According to DFT-r2SCAN, iridium-193 Mössbauer spectra of Ti₆IrPd (I4/mmm) has a ΔE_Q(Ir) of -4.19 mm/s, a V_zz(Ir) of -27.2 ×10²¹ V/m² and a η of the EFG at Ir of 0.00.
According to DFT-r2SCAN, iridium-193 Mössbauer spectra of VRhIr (Cmcm) has a ΔE_Q(Ir) of 1.08 mm/s, a V_zz(Ir) of 6.11 ×10²¹ V/m² and a η of the EFG at Ir of 0.98.
According to DFT-r2SCAN, gold-197 Mössbauer spectra of La₃Au₂Zn₄ (C2/m) has a ΔE_Q(Au) of 4.48 mm/s, a V_zz(Au) of 42.2 ×10²¹ V/m² and a η of the EFG at Au of 0.05.
According to DFT-r2SCAN, gold-197 Mössbauer spectra of ordered Li₂AuIn₀.₅Al₀.₅ (P4̄m2) has a ΔE_Q(Au) of 0.42 mm/s, a V_zz(Au) of 3.64 ×10²¹ V/m² and a η of the EFG at Au of 0.78.
According to DFT-r2SCAN, iridium-193 Mössbauer spectra of La₂IrZn₁₆ (R3m) has a ΔE_Q(Ir) of 0.19 mm/s.
According to DFT-r2SCAN, gold-197 Mössbauer spectra of Ca₄PtAu₂ (R3̄m) has a ΔE_Q(Au) of -0.90 mm/s, a V_zz(Au) of -8.48 ×10²¹ V/m² and a η of the EFG at Au of 0.00.
According to DFT-r2SCAN, iridium-193 Mössbauer spectra of SrIrAl (P4/nmm) has a ΔE_Q(Ir) of -0.37 mm/s, a V_zz(Ir) of -2.42 ×10²¹ V/m² and a η of the EFG at Ir of 0.00.
According to r2SCAN+rVV10, gold-197 Mössbauer spectra of Bi₈AuAsCl₉ (P2₁/c) has a ΔE_Q(Au) of -2.65 mm/s, a V_zz(Au) of -25.0 ×10²¹ V/m² and a η of the EFG at Au of 0.03.
According to DFT-r2SCAN, gold-197 Mössbauer spectra of Ca₂AuZn₅ (Cmcm) has a ΔE_Q(Au) of 3.28 mm/s, a V_zz(Au) of 29.3 ×10²¹ V/m² and a η of the EFG at Au of 0.58.
At the r2SCAN+rVV10 level, the 197Au Mössbauer spectrum of Ba2PtAuAs2 (P-6m2) shows a ΔE_Q(Au) of 4.54 mm/s, a V_zz(Au) of 42.8 ×10²¹ V/m² and a η of the EFG at Au of 0.00.
According to DFT-r2SCAN, iridium-193 Mössbauer spectra of IrSbS (Pbca) has a ΔE_Q(Ir) of -1.07 mm/s, a V_zz(Ir) of -6.88 ×10²¹ V/m² and a η of the EFG at Ir of 0.23.
At the DFT-r2SCAN level, iridium-193 Mössbauer spectra of La₅Ir₂ (C2/c) shows a ΔE_Q(Ir) of 4.56 mm/s, a V_zz(Ir) of 28.0 ×10²¹ V/m² and a η of the EFG at Ir of 0.59.
According to DFT-r2SCAN, iridium-193 Mössbauer spectra of IrO(PO₄) (C2/c) has a ΔE_Q(Ir) of 2.76 mm/s, a V_zz(Ir) of 16.7 ×10²¹ V/m² and a η of the EFG at Ir of 0.66.
At the DFT-r2SCAN level, iridium-193 Mössbauer spectra of CaNbIr (P4/nmm) shows a ΔE_Q(Ir) of -2.18 mm/s, a V_zz(Ir) of -14.1 ×10²¹ V/m² and a η of the EFG at Ir of 0.00.
According to DFT-r2SCAN, gold-197 Mössbauer spectra of Ba₈PtAu₂In (P2/m) has a ΔE_Q(Au) of 0.35 mm/s, a V_zz(Au) of 3.15 ×10²¹ V/m² and a η of the EFG at Au of 0.53.
According to r2SCAN+rVV10, gold-197 Mössbauer spectra of Au₂SnBi (Pmmn) has a ΔE_Q(Au) of -1.42 mm/s, a V_zz(Au) of -13.3 ×10²¹ V/m² and a η of the EFG at Au of 0.19.
According to DFT-r2SCAN, iridium-193 Mössbauer spectra of iridium monoboride (IrB) (P4/nmm) has a ΔE_Q(Ir) of 0.25 mm/s, a V_zz(Ir) of 1.64 ×10²¹ V/m² and a η of the EFG at Ir of 0.00.
At the DFT-r2SCAN level, tin-119 Mössbauer spectra of Ca₈In₂Sn (C2/m) shows a ΔE_Q(Sn) of 0.71 mm/s, a V_zz(Sn) of -8.07 ×10²¹ V/m² and a η of the EFG at Sn of 0.60.
According to r2SCAN+rVV10, the 197Au Mössbauer spectrum of Ba6AuP2 (C2/m) has a ΔE_Q(Au) of 1.99 mm/s, a V_zz(Au) of 18.5 ×10²¹ V/m² and a η of the EFG at Au of 0.28.
At the r2SCAN+rVV10 level, gold-197 Mössbauer spectra of BiAuTe₂ (R3̄m) shows a ΔE_Q(Au) of -4.15 mm/s, a V_zz(Au) of -39.1 ×10²¹ V/m² and a η of the EFG at Au of 0.00.
According to DFT-r2SCAN, iridium-193 Mössbauer spectra of Ba₂MgIr₂Ga (Ibam) has a ΔE_Q(Ir) of -1.09 mm/s, a V_zz(Ir) of -6.29 ×10²¹ V/m² and a η of the EFG at Ir of 0.87.
According to DFT-r2SCAN, iridium-193 Mössbauer spectra of Rh₂IrO₆ (P4₂/mnm) has a ΔE_Q(Ir) of -3.69 mm/s, a V_zz(Ir) of -23.8 ×10²¹ V/m² and a η of the EFG at Ir of 0.13.
According to DFT-r2SCAN, iridium-193 Mössbauer spectra of W₃Ir₂N (P4₁32) has a ΔE_Q(Ir) of 0.56 mm/s, a V_zz(Ir) of 3.64 ×10²¹ V/m² and a η of the EFG at Ir of 0.00.
At the DFT-r2SCAN level, iridium-193 Mössbauer spectra of Sc₃HfIr₄ (I4/mmm) shows a ΔE_Q(Ir) of -0.98 mm/s, a V_zz(Ir) of -6.28 ×10²¹ V/m² and a η of the EFG at Ir of 0.21.